Simulation summary

Sc2GeS (R-3m) by PBEsol => lowest optical phonon at the zone centre (negative if imaginary) 189.5 cm⁻¹
HfTi4Mn (C2/m) by MACE-MPA-0 (machine-learned potential) => lowest optical phonon at the zone centre (negative if imaginary) 100.3 cm⁻¹
Fe5Ga (Cmmm) by HSE06 (remark: doubtful) => lowest optical phonon at the zone centre (negative if imaginary) 88.32 cm⁻¹
Hf3TaPd2 (P4mm, no. 99) by PET-OMat-S (machine-learned potential) => lowest optical phonon at the zone centre (negative if imaginary) 54.03 cm⁻¹